ωB97M-V//r2SCAN+rVV10 run on non-crystalline HfO₂ with 6.7 surface OH groups per square nanometer, inhibitor layer of butanethiol (bound by BuSH + OH* → C4H9S* + H2O), 1.19 nm² cell (remark: r2SCAN+rVV10 missed its lab check on layers' densities and losses; one patch of a glass that a learned potential made) finished: reaction energy per additional molecule on increasing the coverage from 0 to 0.8 nm⁻² = -0.24 eV, reaction energy per additional molecule on increasing the coverage from 0.8 to 1.7 nm⁻² = -0.15 eV, reaction energy per additional molecule on increasing the coverage from 1.7 to 2.5 nm⁻² = -0.18 eV, reaction energy per additional molecule on increasing the coverage from 2.5 to 3.3 nm⁻² = -0.14 eV, reaction energy per additional molecule on increasing the coverage from 3.3 to 4.2 nm⁻² = 0.43 eV